compound; theory; remark; result
crystalline Ti3Mo/a-Al2O3, interfacial oxygen 7 nm⁻²; r²SCAN; a learned potential made the glass; "vacuum work function of the separated metal slab 4.104 eV; unrelaxed interfacial separation energy per unit area 2.164 J m-2"
a-Zr0.6Hf0.4O2/GaN interface; r²SCAN; a learned potential made the glass; "density of the dielectric 6.857 g/cm³; insulator ε∞ 4.459"